Calculated properties

When triclinic strontium copper oxide (Sr16Cu8O23) [P-1, #2] is calculated with r2SCAN+U, the bulk modulus B is 102 GPa.